crystal; symmetry; system; method; remark; result
BiGe₃Th₄; I4/mmm, #139; -; r2SCAN+rVV10; -; "modulus of rigidity 50 GPa; E 126 GPa"
yttrium ruthenium silicide Y₃RuSi₃; C2/m, #12; -; r2SCAN; -; "modulus of rigidity 69 GPa; E 170 GPa"
Cd₂O₅S; C2/c, #15; -; r2SCAN; -; net magnetization 0.00 μ_B/atom
barium platinum oxide Ba₃PtO₄; Pmm2, #25; -; HSEsol; -; net magnetization 0.00 μ_B/atom
Ge₁₀MoNaSe₄Te₈; P3m1, #156; -; HSEsol; -; enthalpy of formation -0.16 eV per atom
SrCuSb; P63/mmc; -; r2SCAN; -; net magnetization 0.00 μ_B/atom
GaAl2P3; Cmc21; -; r2SCAN; -; compression modulus 89 GPa
intermetallic MnPdHg; Cc, #9; -; r2SCAN; -; V/N 16.9 Å3/atom
actinium chloride AcCl₃; P6₃/m, #176; -; r2SCAN+rVV10; -; enthalpy of formation -2.96 eV per atom
AlGaGeSe₂Si; R3̄m, #166; -; HSE06; -; "calculated lowest direct bandgap 0.91 eV; calculated band gap with SOC 0.81 eV"
barium bismuth gallium oxide Ba₂BiGaO₆; Fm3̄m, #225; -; r2SCAN; -; V/N 13.9 Å3/atom
monoclinic Al₂O₄Sr; -; -; r2SCAN+rVV10; -; compression modulus 88 GPa
K3BaTcSb3F24; P1; -; a learned potential, on a structure that the potential relaxed and DFT didn't; -; "volume of the MLFF-optimized structure without DFT optimization 14.39 Å3/atom; formation energy from a machine-learning potential on its own relaxed structure without DFT relaxation -2.803 eV per atom; MLIP energy above competing phases (MLIP-relaxed structure, no DFT relaxation) 16 meV atom⁻¹"
Hf₂La₂O₇ pyrochlore; -; (331)-oriented surface; r2SCAN; -; surface energy per unit area 1.33 J/m²
NaLi5Mg2V8B18F2; P3m1; -; r2SCAN; -; "E_hull (compound itself excluded from the hull) 29 meV atom⁻¹; density of states at the Fermi energy 0.31 per eV per atom"
rhenium aluminum germanide ReAlGe; P4/nmm, #129; H interstitial; r2SCAN; may include the filling of a band; H binding energy (one added atom) -1.17 eV
Cu2ReO5; P-1; -; r2SCAN; -; V/N 13.4 Å3/atom
sodium nickel tantalum oxide Na₃Ni₂TaO₆; C2/m, #12; -; r2SCAN+U+rVV10; -; "hole effective mass in the lightest direction 1.68 m_e; splitting between the spin-up and spin-down valence band maxima 0.64 eV; VB1–VB2 splitting at the VBM 0.36 eV"
YScGa3; Cmcm; -; r2SCAN; -; "mass per unit volume 5.54 g/cm³; E_hull (compound itself excluded from the hull) 9 meV atom⁻¹; energy of cohesion 4.06 eV per atom; density of states at the Fermi energy 0.44 per eV per atom"
sodium titanium oxide Na₂Ti₄O₉; P2₁/m, #11; -; r2SCAN+rVV10; -; compression modulus 90 GPa
GeMg₂N₄Sn; Pc, #7; -; HSE06; -; net magnetization 0.00 μ_B/atom
lutetium indium hafnium nitride Lu₁₅In₄HfN₂₀; R3m, #160; compare: mixture; LDA; -; calculated Kohn–Sham gap in the local-density approximation (LDA) 0.00 eV
Ni3In2S2; R-3m; -; r2SCAN; -; enthalpy of formation -0.49 eV per atom
AsKO₂Te₂Ti₄; P4/mmm, #123; -; r2SCAN; -; "mass per unit volume 5.01 g/cm³; E_hull (compound itself excluded from the hull) 43 meV atom⁻¹; energy of cohesion 5.00 eV per atom; density of states at the Fermi energy 0.46 per eV per atom"
zirconium tantalum nitride Zr₉Ta₇N₂₄; R3̄, #148; -; r2SCAN; -; V/N 12.4 Å3/atom
C₁₂KNb₂₄O₈; P3̄m1, #164; -; r2SCAN; -; "mass per unit volume 6.51 g/cm³; E_hull (compound itself excluded from the hull) 40 meV atom⁻¹; energy of cohesion 7.18 eV per atom; density of states at the Fermi energy 0.28 per eV per atom"
KCuZnTiS4; Ama2; -; r2SCAN; -; "modulus of rigidity 11 GPa; E 28 GPa"
Hf4CuAu3; Pmm2; -; PBEsol; -; enthalpy of formation -0.37 eV per atom
zinc tin telluride Zn₁₉SnTe₂₀; I4̄, #82; -; r2SCAN+rVV10; -; "mass per unit volume 5.62 g/cm³; E_hull (compound itself excluded from the hull) 35 meV atom⁻¹; energy of cohesion 2.60 eV per atom"
intermetallic Ta₂ReAl₃; P6₃/mmc, #194; -; r2SCAN, from the Fermi surface; -; average unscreened plasma frequency 2.62 eV
BeV2O4; P21/c; (110) surface; r2SCAN+U; -; surface energy per unit area 1.63 J/m²
LiMg₂N₄ScSr₂; P2₁/m, #11; -; an estimate of Ce³⁺'s light (r2SCAN+U ΔSCF and a learned potential's force constants, scaled to measurement); -; estimated photon energy of 5d → 4f emission from trivalent cerium 1.54 eV